| formula | case | functional | remark | result |
|---|---|---|---|---|
| Ta,N-codoped polar orthorhombic Hf0.5Zr0.5O2 (Pca2₁) with Ta on 3.12% of cation sites and N on 1.56% of anion sites | stress-free, Zr16Hf15TaO63N SQS supercell, one configuration | r2SCAN+rVV10 | - | effective coordination number of Ta 6.5; mean bond length of Ta 2.058 Å; effective coordination number of Hf 6.8; mean bond length of Hf 2.133 Å; effective coordination number of Zr 6.7; mean bond length of Zr 2.146 Å |
| cation–anion co-doped tetragonal Hf0.5Zr0.5O2 (P42/nmc) with Ta on 6.25% of cation sites and N on 3.12% of anion sites | stress-free, Hf15Zr15Ta2O62N2 SQS supercell, one configuration | r2SCAN+rVV10 | - | effective coordination number of Ta 4.6; mean bond length of Ta 1.953 Å; effective coordination number of Hf 6.4; mean bond length of Hf 2.129 Å; effective coordination number of Zr 6.7; mean bond length of Zr 2.156 Å |
| Sc,Ta:Hf0.5Zr0.5O2, orthorhombic Pbcn, 3.12% Sc + 3.12% Ta on cation sites | stress-free, Hf15Zr15ScTaO64 SQS supercell, one configuration | r2SCAN+rVV10 | - | effective coordination number of Ta 5.8; mean bond length of Ta 1.986 Å; effective coordination number of O 2.9; mean bond length of O 2.084 Å |
| non-polar orthorhombic (Pbcn) HfO2 with Ta on 6.25% of the cation sites and N on 3.12% of the anion sites | stress-free, one quasi-random Hf30Ta2O62N2 cell | r2SCAN+rVV10 | - | effective coordination number of Ta 5.4; mean bond length of Ta 1.993 Å; effective coordination number of Hf 5.8; mean bond length of Hf 2.082 Å; effective coordination number of O 2.9; mean bond length of O 2.079 Å |
| P21/c monoclinic phase of Hf0.5Zr0.5O2 with Gd dopants on 3.12% of cation sites and Ta co-dopants on 3.12% | stress-free, Hf15Zr15GdTaO64 SQS supercell, one configuration | r2SCAN+rVV10 | - | effective coordination number of Ta 6.6; mean bond length of Ta 2.046 Å; effective coordination number of O 3.4; mean bond length of O 2.134 Å |
| Al,Ta co-doped antipolar orthorhombic Pbca Hf0.5Zr0.5O2 with 3.12% Al and 3.12% Ta on the cation sites | stress-free, Hf15Zr15AlTaO64 SQS supercell, one configuration | r2SCAN+rVV10 | - | effective coordination number of Ta 6.7; mean bond length of Ta 2.047 Å; effective coordination number of O 3.4; mean bond length of O 2.129 Å |
| polar orthorhombic (Pca21) Hf0.5Zr0.5O2 with Lu on 6.25% of the cation sites and Ta on 6.25% of the cation sites | stress-free, one quasi-random Hf14Zr14Lu2Ta2O64 cell | r2SCAN+rVV10 | - | effective coordination number of Ta 6.6; mean bond length of Ta 2.046 Å; effective coordination number of O 3.4; mean bond length of O 2.134 Å |
| TiO2:La,Ta (rutile, 1 La_Ti + 1 Ta_Ti in 16 f.u.) | energetically preferred among sampled configurations, mechanically free, P1 structure | r2SCAN+rVV10 | not checked against measurements; the rutile cell is partly reconstructed; the rutile cell can't hold a distortion that may lower it | effective coordination number of Ta 5.9; largest displacement of Ta from its ideal site 0.13 Å; mean bond length of La 2.311 Å; shortest bond of La 2.247 Å; effective coordination number of La 6.1; largest displacement of La from its ideal site 0.38 Å |
| polar Pca2₁ phase of Hf0.5Zr0.5O2 with 12.5 cat.% Al and 12.5 cat.% Ta | stress-free, Hf12Zr12Al4Ta4O64 SQS supercell, one configuration | r2SCAN+rVV10 | - | effective coordination number of Ta 6.1; mean bond length of Ta 2.016 Å; effective coordination number of O 3.1; mean bond length of O 2.077 Å |
| Y,Ta:Hf0.5Zr0.5O2, orthorhombic Pbcn, 6.25% Y + 6.25% Ta on cation sites | stress-free, Hf14Zr14Y2Ta2O64 SQS supercell, one configuration | r2SCAN+rVV10 | - | effective coordination number of Ta 5.7; mean bond length of Ta 1.986 Å; effective coordination number of O 2.8; mean bond length of O 2.084 Å |
| P21/c monoclinic phase of Hf0.5Zr0.5O2 with Y dopants on 6.25% of cation sites and Ta co-dopants on 6.25% | coherent with the (001) plane of the polar phase at 0% biaxial strain, in its own most stable orientation, one SQS supercell (Hf14Zr14Y2Ta2O64) | r2SCAN+rVV10 | - | effective coordination number of Ta 6.6; mean bond length of Ta 2.045 Å; effective coordination number of O 3.4; mean bond length of O 2.131 Å |
| tetragonal (P42/nmc) Hf0.5Zr0.5O2 co-doped with 6.25 at.% La and 6.25 at.% Ta (cation basis) | stress-free, Hf14Zr14La2Ta2O64 SQS supercell, one configuration | r2SCAN+rVV10 | - | effective coordination number of Ta 4.9; mean bond length of Ta 1.959 Å; effective coordination number of O 3.2; mean bond length of O 2.141 Å |
| anatase TiO2 with 4 Al for Ti and 4 Ta for Ti in 8 formula units | lowest arrangement found, stress-free, space group P2/c | r2SCAN+rVV10 | not checked against measurements | effective coordination number of Ta 5.9; largest displacement of Ta from its ideal site 0.10 Å; largest displacement of O from its ideal site 0.05 Å |
| polar Pca2₁ phase of Hf0.5Zr0.5O2 with 3.12 cat.% La and 3.12 cat.% Ta | stress-free, Hf15Zr15LaTaO64 SQS supercell, one configuration | r2SCAN+rVV10 | - | effective coordination number of Ta 6.5; mean bond length of Ta 2.047 Å; effective coordination number of O 3.4; mean bond length of O 2.137 Å |
| cation–anion co-doped tetragonal HfO2 (P42/nmc) with Ta on 3.12% of cation sites and N on 1.56% of anion sites | stress-free, Hf31TaO63N SQS supercell, one configuration | r2SCAN+rVV10 | the tetragonal cell is distorted, and is tetragonal only on average; the atoms moved further after the cell was relaxed, which leaves some stress | effective coordination number of Ta 4.8; mean bond length of Ta 1.967 Å; effective coordination number of Hf 6.5; mean bond length of Hf 2.127 Å; effective coordination number of O 3.2; mean bond length of O 2.123 Å |
| Sc,Ta co-doped antipolar orthorhombic Pbca Hf0.5Zr0.5O2 with 12.5% Sc and 12.5% Ta on the cation sites | stress-free, Hf12Zr12Sc4Ta4O64 SQS supercell, one configuration | r2SCAN+rVV10 | - | effective coordination number of Ta 6.7; mean bond length of Ta 2.047 Å; effective coordination number of O 3.4; mean bond length of O 2.123 Å |
| P21/c monoclinic phase of Hf0.5Zr0.5O2 with Ba dopants on 6.25% of cation sites and Ta co-dopants on 12.5% | stress-free, Hf13Zr13Ta4Ba2O64 SQS supercell, one configuration | r2SCAN+rVV10 | the monoclinic phase is strongly distorted | effective coordination number of Ta 6.0; mean bond length of Ta 2.010 Å; effective coordination number of Hf 6.3; mean bond length of Hf 2.114 Å; effective coordination number of Zr 6.3; mean bond length of Zr 2.131 Å |
| P21/c monoclinic phase of Hf0.5Zr0.5O2 with La dopants on 6.25% of cation sites and Ta co-dopants on 6.25% | coherent with the (001) plane of the polar phase at 0% biaxial strain, in its own most stable orientation, one SQS supercell (Hf14Zr14La2Ta2O64) | r2SCAN+rVV10 | - | effective coordination number of Ta 6.5; mean bond length of Ta 2.044 Å; effective coordination number of O 3.3; mean bond length of O 2.134 Å |